DFT results

| crystal | space group | theory | result |
|---|---|---|---|
| CuSb2 | P-3m1, trigonal | r²SCAN+rVV10 | electrons per atom (filled shells, Cu 3d) 9.7; band centre from the Fermi level (filled shells, Cu 3d) -3.81 eV; electrons per atom (filled shells, Sb 5s) 1.8; band centre from the Fermi level (filled shells, Sb 5s) -9.14 eV; electrons per atom (filled shells, Sb 5p) 3.3; band centre from the Fermi level (filled shells, Sb 5p) -3.17 eV |
| Ba2Pt4GaSb3 | P-4m2, tetragonal | r2SCAN | electrons per atom (filled shells, Ba 5p) 6.0; band centre from the Fermi level (filled shells, Ba 5p) -13.41 eV; electrons per atom (filled shells, Pt 5d) 9.2; band centre from the Fermi level (filled shells, Pt 5d) -3.38 eV; electrons per atom (filled shells, Ga 4s) 1.4; band centre from the Fermi level (filled shells, Ga 4s) -6.26 eV |
| Pd3Ag5 | Cmmm, orthorhombic | r2SCAN | electrons per atom (filled shells, Pd 4d) 9.5; band centre from the Fermi level (filled shells, Pd 4d) -1.95 eV; electrons per atom (filled shells, Ag 4d) 9.9; band centre from the Fermi level (filled shells, Ag 4d) -4.42 eV |
| C12H10Cl2N2Zn | P-1 | r²SCAN+rVV10 | electrons per atom (filled shells, N 2p) 3.7; band centre from the valence band top (filled shells, N 2p) -4.60 eV; electrons per atom (filled shells, H 1s) 0.7; band centre from the valence band top (filled shells, H 1s) -5.79 eV; electrons per atom (filled shells, Zn 3d) 10; band centre from the valence band top (filled shells, Zn 3d) -4.93 eV |
| Li2Nb4O11 | C2/m | r²SCAN+rVV10 | electrons per atom (filled shells, Nb 4d) 2.6; band centre from the valence band top (filled shells, Nb 4d) -3.31 eV; electrons per atom (filled shells, O 2p) 4.8; band centre from the valence band top (filled shells, O 2p) -2.10 eV |
| NaBCl4 | I-42m, tetragonal | r2SCAN | electrons per atom (filled shells, B 2p) 2.1; electrons per atom (filled shells, Cl 3p) 5.3; band centre from the valence band top (filled shells, Cl 3p) -1.98 eV |
| Rh2IrO6 | P4_2/mnm, tetragonal | r2SCAN | electrons per atom (filled shells, Rh 4d) 7.0; band centre from the Fermi level (filled shells, Rh 4d) -3.48 eV; electrons per atom (filled shells, Ir 5d) 6.5; band centre from the Fermi level (filled shells, Ir 5d) -4.30 eV; electrons per atom (filled shells, O 2p) 4.8; band centre from the Fermi level (filled shells, O 2p) -4.98 eV |
| GdCuGe | P63/mmc | r2SCAN | electrons per atom (filled shells, Gd 5d) 2.1; band centre from the Fermi level (filled shells, Gd 5d) -2.77 eV; electrons per atom (filled shells, Gd 4f) 7.1; band centre from the Fermi level (filled shells, Gd 4f) -5.50 eV; electrons per atom (filled shells, Cu 3d) 9.7; band centre from the Fermi level (filled shells, Cu 3d) -3.45 eV |
| CsB9H14 | P-1, triclinic | r2SCAN | electrons per atom (filled shells, Cs 5p) 6.0; band centre from the valence band top (filled shells, Cs 5p) -7.37 eV; electrons per atom (filled shells, B 2p) 2.5; band centre from the valence band top (filled shells, B 2p) -3.70 eV; electrons per atom (filled shells, H 1s) 0.9; band centre from the valence band top (filled shells, H 1s) -3.91 eV |
| La5Mg8Ge8 | C2/m, monoclinic | r2SCAN | electrons per atom (filled shells, La 5d) 2.2; band centre from the Fermi level (filled shells, La 5d) -2.71 eV; electrons per atom (filled shells, La 4f) 0.2; band centre from the Fermi level (filled shells, La 4f) -1.80 eV; electrons per atom (filled shells, Ge 4s) 1.5; band centre from the Fermi level (filled shells, Ge 4s) -8.71 eV |
| TbFeC2 | Amm2, orthorhombic | r2SCAN | electrons per atom (filled shells, Tb 5d) 2.0; band centre from the Fermi level (filled shells, Tb 5d) -3.56 eV; electrons per atom (filled shells, Fe 3d) 6.6; band centre from the Fermi level (filled shells, Fe 3d) -2.59 eV; electrons per atom (filled shells, C 2p) 3.3; band centre from the Fermi level (filled shells, C 2p) -5.01 eV |
| AuGe13Si17P | P1, triclinic | r2SCAN | electrons per atom (filled shells, Au 5d) 9.5; band centre from the Fermi level (filled shells, Au 5d) -5.42 eV; electrons per atom (filled shells, Ge 4s) 1.3; band centre from the Fermi level (filled shells, Ge 4s) -9.48 eV; electrons per atom (filled shells, Ge 4p) 2.7; band centre from the Fermi level (filled shells, Ge 4p) -3.91 eV |
| CaIrF6 | C2/m, monoclinic | r²SCAN+rVV10 | electrons per atom (filled shells, Ir 5d) 6.4; band centre from the valence band top (filled shells, Ir 5d) -3.34 eV; electrons per atom (filled shells, F 2p) 5.6; band centre from the valence band top (filled shells, F 2p) -4.62 eV |
| KHgSbS3 | C2/c | r²SCAN+rVV10 | electrons per atom (filled shells, K 3p) 6.0; band centre from the valence band top (filled shells, K 3p) -13.06 eV; electrons per atom (filled shells, Hg 5d) 9.9; band centre from the valence band top (filled shells, Hg 5d) -6.17 eV; electrons per atom (filled shells, Sb 5s) 1.7; band centre from the valence band top (filled shells, Sb 5s) -8.42 eV |
| agmantinite (Ag2MnSnS4) | - | r2SCAN | electrons per atom (filled shells, Ag 4d) 9.8; band centre from the valence band top (filled shells, Ag 4d) -3.02 eV; electrons per atom (filled shells, Mn 3d) 5.3; band centre from the valence band top (filled shells, Mn 3d) -2.68 eV; electrons per atom (filled shells, Sn 5s) 1.2; band centre from the valence band top (filled shells, Sn 5s) -8.84 eV |
| C18H15NO3 | P-1, triclinic | r²SCAN+rVV10 | electrons per atom (filled shells, N 2p) 3.6; band centre from the valence band top (filled shells, N 2p) -3.45 eV |
| SrCa2Pt7B2 | R-3m, rhombohedral | r2SCAN | electrons per atom (filled shells, Pt 5d) 9.0; band centre from the Fermi level (filled shells, Pt 5d) -3.60 eV; electrons per atom (filled shells, B 2p) 2.6; band centre from the Fermi level (filled shells, B 2p) -5.22 eV |
| TaNiSi | Pnma, orthorhombic | r2SCAN | electrons per atom (filled shells, Ta 5d) 4.2; band centre from the Fermi level (filled shells, Ta 5d) -2.94 eV; electrons per atom (filled shells, Ni 3d) 8.8; band centre from the Fermi level (filled shells, Ni 3d) -2.68 eV; electrons per atom (filled shells, Si 3p) 3.1; band centre from the Fermi level (filled shells, Si 3p) -4.34 eV |
| Cu6GaGe | Pmm2, orthorhombic | r2SCAN | electrons per atom (filled shells, Cu 3d) 9.7; band centre from the Fermi level (filled shells, Cu 3d) -3.39 eV; electrons per atom (filled shells, Ga 4s) 1.4; band centre from the Fermi level (filled shells, Ga 4s) -7.31 eV; electrons per atom (filled shells, Ga 4p) 2.9; band centre from the Fermi level (filled shells, Ga 4p) -3.96 eV |
| CaAg4Au4 | I4/mmm | r2SCAN | electrons per atom (filled shells, Ag 4d) 9.9; band centre from the Fermi level (filled shells, Ag 4d) -4.80 eV; electrons per atom (filled shells, Au 5d) 9.8; band centre from the Fermi level (filled shells, Au 5d) -4.43 eV |
| ScMoNi6 | Pmm2, orthorhombic | r2SCAN | electrons per atom (filled shells, Sc 3d) 2.1; band centre from the Fermi level (filled shells, Sc 3d) -2.59 eV; electrons per atom (filled shells, Mo 4d) 5.4; band centre from the Fermi level (filled shells, Mo 4d) -3.22 eV; electrons per atom (filled shells, Ni 3d) 8.8; band centre from the Fermi level (filled shells, Ni 3d) -2.07 eV |
| Fe2NiB | I-4, tetragonal | r2SCAN | electrons per atom (filled shells, Fe 3d) 6.7; band centre from the Fermi level (filled shells, Fe 3d) -3.01 eV; electrons per atom (filled shells, Ni 3d) 8.8; band centre from the Fermi level (filled shells, Ni 3d) -2.68 eV; electrons per atom (filled shells, B 2p) 2.9; band centre from the Fermi level (filled shells, B 2p) -4.58 eV |
| La3Ge5 | Cmcm, orthorhombic | r2SCAN | electrons per atom (filled shells, La 5d) 2.2; band centre from the Fermi level (filled shells, La 5d) -2.73 eV; electrons per atom (filled shells, La 4f) 0.2; band centre from the Fermi level (filled shells, La 4f) -1.64 eV; electrons per atom (filled shells, Ge 4s) 1.4; band centre from the Fermi level (filled shells, Ge 4s) -8.59 eV |
| La2Ni | Cmcm, orthorhombic | r2SCAN | electrons per atom (filled shells, La 5d) 2.3; band centre from the Fermi level (filled shells, La 5d) -1.43 eV; electrons per atom (filled shells, La 4f) 0.2; band centre from the Fermi level (filled shells, La 4f) -1.30 eV; electrons per atom (filled shells, Ni 3d) 8.8; band centre from the Fermi level (filled shells, Ni 3d) -2.00 eV |
| Pt8Si2B | C2/m | r2SCAN | electrons per atom (filled shells, Pt 5d) 8.9; band centre from the Fermi level (filled shells, Pt 5d) -3.69 eV; electrons per atom (filled shells, Si 3p) 2.7; band centre from the Fermi level (filled shells, Si 3p) -5.65 eV; electrons per atom (filled shells, B 2p) 2.5; band centre from the Fermi level (filled shells, B 2p) -5.39 eV |
| Sc3Ni2Zn | P4/mmm | r2SCAN | electrons per atom (filled shells, Sc 3d) 2.0; band centre from the Fermi level (filled shells, Sc 3d) -1.99 eV; electrons per atom (filled shells, Ni 3d) 8.9; band centre from the Fermi level (filled shells, Ni 3d) -2.14 eV; electrons per atom (filled shells, Zn 3d) 9.9; band centre from the Fermi level (filled shells, Zn 3d) -7.25 eV |
| La6PtAu5 | Immm, orthorhombic | r2SCAN | electrons per atom (filled shells, Au 5d) 9.6; band centre from the Fermi level (filled shells, Au 5d) -4.85 eV |
| KPb2IrO6 | Pnnm, orthorhombic | r2SCAN | electrons per atom (filled shells, K 3p) 6.0; band centre from the Fermi level (filled shells, K 3p) -12.94 eV; electrons per atom (filled shells, Pb 6s) 1.5; band centre from the Fermi level (filled shells, Pb 6s) -6.58 eV; electrons per atom (filled shells, Pb 6p) 0.9; band centre from the Fermi level (filled shells, Pb 6p) -3.91 eV |
| C5H6NO3P | Pna2_1, orthorhombic | r²SCAN+rVV10 | electrons per atom (filled shells, C 2p) 2.9; band centre from the valence band top (filled shells, C 2p) -4.59 eV; electrons per atom (filled shells, H 1s) 0.6; band centre from the valence band top (filled shells, H 1s) -6.00 eV; electrons per atom (filled shells, P 3p) 1.3; band centre from the valence band top (filled shells, P 3p) -4.94 eV |
| Mn2PdCuN | P4/mmm, tetragonal | r2SCAN | electrons per atom (filled shells, Mn 3d) 5.5; band centre from the Fermi level (filled shells, Mn 3d) -3.32 eV; electrons per atom (filled shells, Pd 4d) 9.5; band centre from the Fermi level (filled shells, Pd 4d) -3.21 eV; electrons per atom (filled shells, Cu 3d) 9.6; band centre from the Fermi level (filled shells, Cu 3d) -3.44 eV |
| Y3Sc3IrTe2 | P-62m, hexagonal | r2SCAN | electrons per atom (filled shells, Te 5s) 1.6; band centre from the Fermi level (filled shells, Te 5s) -12.82 eV; electrons per atom (filled shells, Te 5p) 4.5; band centre from the Fermi level (filled shells, Te 5p) -4.64 eV |
| Au6ZnIn | Fmmm | r2SCAN | electrons per atom (filled shells, In 5p) 2.6; band centre from the Fermi level (filled shells, In 5p) -4.30 eV |